According to r2SCAN+U, PbMgNiF₆ in P3̄1c has a Ni-site V_zz of 0.35 ×10²¹ V/m², a quadrupole asymmetry parameter for nickel of 0.00, a magnitude of the Ni quadrupole coupling constant of 1.37 MHz, a highest ν_NQR(Ni) of 0.685 MHz, a F-site V_zz of -5.19 ×10²¹ V/m² and a quadrupole asymmetry parameter for fluorine of 0.82.

According to r2SCAN, Ba₂Pt₄Ge₃Bi in P4̄m2 has a d_NN(Pt–Ge) of 2.52 Å, a d_NN(Pt–Bi) of 2.75 Å and a d_NN(Ba–Pt) of 3.40 Å.

According to r2SCAN+rVV10, NbNi2S3 in P21/m has an average Bader charge of Ni of 0.30 e, an average Bader charge of Nb of 1.68 e and an average Bader charge of S of -0.76 e.

According to r2SCAN, Mg2MoNi9 in R3m has a m(Mo) of -0.14 μ_B.

At the r2SCAN level, Y₃RhAu₂In₃ in P6̄2m shows an Y-site V_zz of -2.07 ×10²¹ V/m², a quadrupole asymmetry parameter for yttrium of 0.30, a Rh-site V_zz of 6.20 ×10²¹ V/m², a quadrupole asymmetry parameter for rhodium of 0.00, an In-site V_zz of 1.71 ×10²¹ V/m² and a quadrupole asymmetry parameter for indium of 0.24.

According to r2SCAN, La₃Ni₆P₅ in Pmmn has a formation energy from the elements of -1.00 eV atom⁻¹.

According to r2SCAN+rVV10, Sr2Sn3Bi3 in P-62m has a (ρλ)_max (worst transport axis) of 54.7 ×10⁻¹⁶ Ω m².

According to r2SCAN, YPt3Ga2 in P6/mmm has a Ga-site V_zz of -8.25 ×10²¹ V/m², a quadrupole asymmetry parameter for gallium of 0.00, a magnitude of the Ga quadrupole coupling constant of 34.1 MHz and a highest ν_NQR(Ga) of 17.1 MHz.